Computed values

| compound | case | theory | remark | result |
|---|---|---|---|---|
| the reaction Al(CH3CH(CH2)CH3)2(CH2CHCH2)* → Al(CH3CH(CH2)CH3)(CH2CHCH2)* + CH3CH(CH2)CH3* on Al/Rh-terminated RhAl(110) | - | harmonic transition-state theory on optB88-vdW//rev-vdW-DF2 | the same calculation in rev-vdW-DF2 missed its lab check on barriers; a bond is so stretched that an adsorbate may be little more than its pieces; no saddle was found on the path | base-10 logarithm of the forward reaction rate constant in s⁻¹ at 200 °C 11.2; base-10 logarithm of the forward reaction rate constant in s⁻¹ at 300 °C 11.6; base-10 logarithm of the forward reaction rate constant in s⁻¹ at 400 °C 12.0 |
| the reaction CH2OH* → HCHO* + H* on Ru(0001) | - | harmonic transition-state theory on optB88-vdW//rev-vdW-DF2 | the same calculation in rev-vdW-DF2 missed its lab check on barriers | base-10 logarithm of the forward reaction rate constant in s⁻¹ at 200 °C 7.3; base-10 logarithm of the forward reaction rate constant in s⁻¹ at 300 °C 8.4; base-10 logarithm of the forward reaction rate constant in s⁻¹ at 400 °C 9.1; 300 °C reverse rate constant per site at unit coverages, log10(k/s⁻¹) 3.3 |
| AlCl2F(a) → AlCl2(a) + F(a) on NiAl(110)-Al/Ni | - | harmonic transition-state theory on RPBE//rev-vdW-DF2 | - | base-10 logarithm of the forward reaction rate constant in s⁻¹ at 200 °C 6.6; base-10 logarithm of the forward reaction rate constant in s⁻¹ at 300 °C 7.8; base-10 logarithm of the forward reaction rate constant in s⁻¹ at 400 °C 8.6; 300 °C reverse rate constant per site at unit coverages, log10(k/s⁻¹) 11.4; log10 of the reactive sticking probability at 300 °C -1.5 |
| step from cyclo[CCH2CH2CHCCHCH2CH]* and O* (initial state) to cyclo[CCCH2CH2CCHCH2CH]* and OH* (final state) on the Ir(111) facet | - | harmonic transition-state theory on optB88-vdW//rev-vdW-DF2 | the same calculation in rev-vdW-DF2 missed its lab check on barriers | lg(k_f/s⁻¹) at 200 °C, site-normalised, unit coverages -0.4; lg(k_f/s⁻¹) at 300 °C, site-normalised, unit coverages 2.0; lg(k_f/s⁻¹) at 400 °C, site-normalised, unit coverages 3.7; 300 °C reverse rate constant per site at unit coverages, log10(k/s⁻¹) 1.9 |
| step in which adsorbed CH2CHCO and adsorbed O react to give adsorbed CH2CCO and adsorbed OH on Rh(111) | - | harmonic transition-state theory on optB88-vdW//rev-vdW-DF2 | the same calculation in rev-vdW-DF2 missed its lab check on barriers | lg(k_f/s⁻¹) at 200 °C, site-normalised, unit coverages -2.5; lg(k_f/s⁻¹) at 300 °C, site-normalised, unit coverages 0.5; lg(k_f/s⁻¹) at 400 °C, site-normalised, unit coverages 2.6; 300 °C reverse rate constant per site at unit coverages, log10(k/s⁻¹) 3.4 |
| TaN(10-11) surface reaction TaNI4* → TaNI3* + I* (ε phase, N-terminated slab) | - | harmonic transition-state theory on optB88-vdW//rev-vdW-DF2 | the same calculation in rev-vdW-DF2 missed its lab check on barriers | base-10 logarithm of the forward reaction rate constant in s⁻¹ at 200 °C 12.2; base-10 logarithm of the forward reaction rate constant in s⁻¹ at 300 °C 12.2; base-10 logarithm of the forward reaction rate constant in s⁻¹ at 400 °C 12.2; 300 °C reverse rate constant per site at unit coverages, log10(k/s⁻¹) 1.8 |
| elementary step Si2Cl6* → SiCl2SiCl3* + Cl* on the Si-terminated (011) surface of PtSi (axes b < a < c) | - | harmonic transition-state theory on r²SCAN+rVV10//rev-vdW-DF2 | the same calculation in rev-vdW-DF2 missed its lab check on barriers | base-10 logarithm of the forward reaction rate constant in s⁻¹ at 200 °C 8.3; base-10 logarithm of the forward reaction rate constant in s⁻¹ at 300 °C 9.0; base-10 logarithm of the forward reaction rate constant in s⁻¹ at 400 °C 9.5; 300 °C reverse rate constant per site at unit coverages, log10(k/s⁻¹) -6.8; log10 of the reactive sticking probability at 300 °C -3.3 |
| H loss from cyclo[C(CH2CH3)CH2CH2CH2CH2CH2]* to the surface, giving cyclo[C(CH2CH3)CH2CH2CH2CH2CH]* + H*, on Mo(321) | - | harmonic transition-state theory on rev-vdW-DF2 | this method missed its lab check on barriers | base-10 logarithm of the forward reaction rate constant in s⁻¹ at 200 °C 12.0; base-10 logarithm of the forward reaction rate constant in s⁻¹ at 300 °C 12.3; base-10 logarithm of the forward reaction rate constant in s⁻¹ at 400 °C 12.4; 300 °C reverse rate constant per site at unit coverages, log10(k/s⁻¹) 5.2 |
| the reaction CH2CHCO* → CHCHCO* + H* on Co(0001) | - | harmonic transition-state theory on rev-vdW-DF2 | this method missed its lab check on barriers | base-10 logarithm of the forward reaction rate constant in s⁻¹ at 200 °C 10.0; base-10 logarithm of the forward reaction rate constant in s⁻¹ at 300 °C 10.6; base-10 logarithm of the forward reaction rate constant in s⁻¹ at 400 °C 11.0; 300 °C reverse rate constant per site at unit coverages, log10(k/s⁻¹) 8.5 |
| surface reaction HI(ads) → H(ads) + I(ads) on Si-terminated t-WSi2(112), t = tetragonal | - | harmonic transition-state theory on r²SCAN+rVV10//rev-vdW-DF2 | the same calculation in rev-vdW-DF2 missed its lab check on barriers | base-10 logarithm of the forward reaction rate constant in s⁻¹ at 200 °C 13.0; base-10 logarithm of the forward reaction rate constant in s⁻¹ at 300 °C 12.9; base-10 logarithm of the forward reaction rate constant in s⁻¹ at 400 °C 12.8; 300 °C reverse rate constant per site at unit coverages, log10(k/s⁻¹) -4.3; log10 of the reactive sticking probability at 300 °C 0.0 |
| CH3CH2CH(ads) → CH3CH2C(ads) + H(ads) on C54-TiSi2(131) (Si/Ti termination, a < b < c) | - | harmonic transition-state theory on optB88-vdW//rev-vdW-DF2 | the same calculation in rev-vdW-DF2 missed its lab check on barriers | base-10 logarithm of the forward reaction rate constant in s⁻¹ at 200 °C 5.1; base-10 logarithm of the forward reaction rate constant in s⁻¹ at 300 °C 6.5; base-10 logarithm of the forward reaction rate constant in s⁻¹ at 400 °C 7.5; 300 °C reverse rate constant per site at unit coverages, log10(k/s⁻¹) 8.0 |
| splitting of surface-bound MoO2Cl2 into adsorbed MoOCl2 and one oxygen adatom on the silicon-terminated (112) face of tetragonal MoSi2 precovered with 8.1 chlorine atoms per square nanometer | in-plane cell area 1.24 nm² | harmonic transition-state theory on rev-vdW-DF2 | this method missed its lab check on clean surfaces' barriers; the surface itself rearranges; the layer rearranges into a higher form than its reference, and a lower one may exist; it may split as it lands; the layer has a lower arrangement that the search missed; may include a further rebuilding of the surface; may be too fast, as any rise to the separated fragments isn't counted | base-10 logarithm of the forward reaction rate constant in s⁻¹ at 200 °C 9.9; base-10 logarithm of the forward reaction rate constant in s⁻¹ at 300 °C 10.4; base-10 logarithm of the forward reaction rate constant in s⁻¹ at 400 °C 10.8 |
| *WOF3 → *WOF2 + *F over W(110) | - | harmonic transition-state theory on r²SCAN+rVV10//rev-vdW-DF2 | the same calculation in rev-vdW-DF2 missed its lab check on barriers | base-10 logarithm of the forward reaction rate constant in s⁻¹ at 200 °C 4.3; base-10 logarithm of the forward reaction rate constant in s⁻¹ at 300 °C 5.8; base-10 logarithm of the forward reaction rate constant in s⁻¹ at 400 °C 6.9; 300 °C reverse rate constant per site at unit coverages, log10(k/s⁻¹) 6.7 |
| elementary step SiClF* → SiF* + Cl* on the Ni-terminated (100) surface of δ-Ni2Si (axes b < a < c) | - | harmonic transition-state theory on optB88-vdW//rev-vdW-DF2 | the same calculation in rev-vdW-DF2 missed its lab check on barriers | base-10 logarithm of the forward reaction rate constant in s⁻¹ at 200 °C 11.3; base-10 logarithm of the forward reaction rate constant in s⁻¹ at 300 °C 11.5; base-10 logarithm of the forward reaction rate constant in s⁻¹ at 400 °C 11.7; 300 °C reverse rate constant per site at unit coverages, log10(k/s⁻¹) 10.4 |
| C2H6(ads) → 2 CH3(ads) on Al3Ti(110) with Al termination | - | harmonic transition-state theory on rev-vdW-DF2 | this method missed its lab check on barriers | base-10 logarithm of the forward reaction rate constant in s⁻¹ at 200 °C -15.4; base-10 logarithm of the forward reaction rate constant in s⁻¹ at 300 °C -10.6; base-10 logarithm of the forward reaction rate constant in s⁻¹ at 400 °C -7.3; 300 °C reverse rate constant per site at unit coverages, log10(k/s⁻¹) -7.2; log10 of the reactive sticking probability at 300 °C -22.7 |
| CH3CH2CH2(ads) → CH3CH2CH(ads) + H(ads) on Si-terminated Mo3Si(110) | - | harmonic transition-state theory on rev-vdW-DF2 | this method missed its lab check on barriers | base-10 logarithm of the forward reaction rate constant in s⁻¹ at 200 °C 4.8; base-10 logarithm of the forward reaction rate constant in s⁻¹ at 300 °C 6.3; base-10 logarithm of the forward reaction rate constant in s⁻¹ at 400 °C 7.3; 300 °C reverse rate constant per site at unit coverages, log10(k/s⁻¹) 11.3 |
| breakdown of Co(PF3)3 already adsorbed on Al/Co-terminated CoAl(110) into Co(PF3)2* and PF3* | - | harmonic transition-state theory on RPBE//rev-vdW-DF2 | the program warned about an electronic state; the barrier may be far too high, as the path may not begin at the reactant's lowest pose; only an estimate, as no saddle converged | base-10 logarithm of the forward reaction rate constant in s⁻¹ at 200 °C 7.7; base-10 logarithm of the forward reaction rate constant in s⁻¹ at 300 °C 8.6; base-10 logarithm of the forward reaction rate constant in s⁻¹ at 400 °C 9.2; 300 °C reverse rate constant per site at unit coverages, log10(k/s⁻¹) 1.4 |
| conversion of adsorbed Mo(NH2)I to adsorbed Mo(HI)(NH) on Mo/N-terminated β-Mo2N(001) | - | harmonic transition-state theory on rev-vdW-DF2 | this method missed its lab check on barriers; the program warned about an electronic state; a lower path, on which other bonds change too, may exist; the barrier may be too low, as DFT didn't follow the whole path | base-10 logarithm of the forward reaction rate constant in s⁻¹ at 200 °C -19.9; base-10 logarithm of the forward reaction rate constant in s⁻¹ at 300 °C -14.1; base-10 logarithm of the forward reaction rate constant in s⁻¹ at 400 °C -10.0 |
| the reaction CH3CH2CH2C* → CH3CH2CHC* + H* on Sc/Si-terminated ScSi(010) (axes c < a < b) | - | harmonic transition-state theory on r²SCAN+rVV10//rev-vdW-DF2 | the same calculation in rev-vdW-DF2 missed its lab check on barriers; the program warned about an electronic state | base-10 logarithm of the forward reaction rate constant in s⁻¹ at 200 °C 6.7; base-10 logarithm of the forward reaction rate constant in s⁻¹ at 300 °C 7.8; base-10 logarithm of the forward reaction rate constant in s⁻¹ at 400 °C 8.6; 300 °C reverse rate constant per site at unit coverages, log10(k/s⁻¹) 5.4 |
| reaction HCl* + O* → OH* + Cl* on Si-terminated NiSi2(111) | - | harmonic transition-state theory on RPBE//rev-vdW-DF2 | the path may rise further; only an estimate, as no saddle converged | lg(k_f/s⁻¹) at 200 °C, site-normalised, unit coverages 10.3; lg(k_f/s⁻¹) at 300 °C, site-normalised, unit coverages 10.7; lg(k_f/s⁻¹) at 400 °C, site-normalised, unit coverages 10.9; 300 °C reverse rate constant per site at unit coverages, log10(k/s⁻¹) -4.7 |
| formation of cyclo[CH2CH2CHCHCH]* and H* from cyclo[CH2CH2CH2CHCH]* on the Si termination of MnP-type RhSi(011) (lattice constants b < a < c) | - | harmonic transition-state theory on optB88-vdW//rev-vdW-DF2 | the same calculation in rev-vdW-DF2 missed its lab check on barriers | base-10 logarithm of the forward reaction rate constant in s⁻¹ at 200 °C 6.7; base-10 logarithm of the forward reaction rate constant in s⁻¹ at 300 °C 7.9; base-10 logarithm of the forward reaction rate constant in s⁻¹ at 400 °C 8.8; 300 °C reverse rate constant per site at unit coverages, log10(k/s⁻¹) 7.8; log10 of the reactive sticking probability at 300 °C -0.7 |
| the reaction CCCCC* → CCC* + C2* on Ni/Si-terminated NiSi(111) | - | harmonic transition-state theory on RPBE//rev-vdW-DF2 | the surface itself rearranges | base-10 logarithm of the forward reaction rate constant in s⁻¹ at 200 °C -0.9; base-10 logarithm of the forward reaction rate constant in s⁻¹ at 300 °C 1.7; base-10 logarithm of the forward reaction rate constant in s⁻¹ at 400 °C 3.5 |
| the reaction NbCl5* + SiH3* → NbCl4* + SiH3Cl* on Si-terminated NbSi2(10-12) | - | harmonic transition-state theory on optB88-vdW//rev-vdW-DF2 | the same calculation in rev-vdW-DF2 missed its lab check on barriers; only an estimate, as no saddle converged; further bonds break past the saddle | lg(k_f/s⁻¹) at 200 °C, site-normalised, unit coverages -2.0; lg(k_f/s⁻¹) at 300 °C, site-normalised, unit coverages 0.7; lg(k_f/s⁻¹) at 400 °C, site-normalised, unit coverages 2.7; 300 °C reverse rate constant per site at unit coverages, log10(k/s⁻¹) 0.7 |
| the reaction AlCl3I* → AlCl2I* + Cl* on Al-terminated θ-CuAl2(001) | - | harmonic transition-state theory on r²SCAN+rVV10//rev-vdW-DF2 | the same calculation in rev-vdW-DF2 missed its lab check on barriers | base-10 logarithm of the forward reaction rate constant in s⁻¹ at 200 °C 11.4; base-10 logarithm of the forward reaction rate constant in s⁻¹ at 300 °C 11.6; base-10 logarithm of the forward reaction rate constant in s⁻¹ at 400 °C 11.8; 300 °C reverse rate constant per site at unit coverages, log10(k/s⁻¹) 10.8 |
| N(CH3)2(ads) → CH3NCH2(ads) + H(ads) on Al-terminated RuAl(100) | - | harmonic transition-state theory on optB88-vdW//rev-vdW-DF2 | the same calculation in rev-vdW-DF2 missed its lab check on barriers | base-10 logarithm of the forward reaction rate constant in s⁻¹ at 200 °C 2.5; base-10 logarithm of the forward reaction rate constant in s⁻¹ at 300 °C 4.5; base-10 logarithm of the forward reaction rate constant in s⁻¹ at 400 °C 5.8; 300 °C reverse rate constant per site at unit coverages, log10(k/s⁻¹) 6.4 |
| the reaction CH3N(CH2)CH2O* → CH3N(CH2)CHO* + H* on Cu(111) | - | harmonic transition-state theory on r²SCAN+rVV10//rev-vdW-DF2 | the same calculation in rev-vdW-DF2 missed its lab check on barriers | base-10 logarithm of the forward reaction rate constant in s⁻¹ at 200 °C 7.9; base-10 logarithm of the forward reaction rate constant in s⁻¹ at 300 °C 8.9; base-10 logarithm of the forward reaction rate constant in s⁻¹ at 400 °C 9.6; 300 °C reverse rate constant per site at unit coverages, log10(k/s⁻¹) 5.5 |